First-principles data

With AM05, we obtain for Co2Ni3Cu2 (R3m, rhombohedral) (-1% biaxial strain in the (0001) plane) a density of states within about 0.2 eV of the Fermi level of 1.035 states/eV per atom, a spin polarisation near the Fermi level of -65.41 % and a largest spin moment on one atom of 1.707 μB. With GGA-PBE, we obtain for Si2CGe (Pmn2_1, orthorhombic) (+1.5% biaxial strain in the (001) plane, other dimensions held) a density of states within about 0.2 eV of the Fermi level of 0.181 states/eV per atom. With DFT-LDA, we obtain for Pt3Al4 (C2/m, monoclinic) a density of states within about 0.2 eV of the Fermi level of 0.213 states/eV per atom. Calculations on PtNiGeSi (Pm, monoclinic) with GGA-PBE yield a density of states within about 0.2 eV of the Fermi level of 0.254 states/eV per atom. With rSCAN, we obtain for Zr4CN3 (Pm-3m, cubic) (-4.5% biaxial strain in the (001) plane, other dimensions held) a density of states within about 0.2 eV of the Fermi level of 0.251 states/eV per atom. With GGA-PBE, we obtain for BiSbTe4 (C2/m, monoclinic) a density of states within about 0.2 eV of the Fermi level of 0.551 states/eV per atom. Calculations on WC-type NbN (-2.4% biaxial strain in the (10-10) plane, other dimensions held) with WC yield a density of states within about 0.2 eV of the Fermi level of 0.122 states/eV per atom. With GGA-PBEsol, we obtain for LiAu (P2/m, monoclinic) a density of states within about 0.2 eV of the Fermi level of 0.250 states/eV per atom.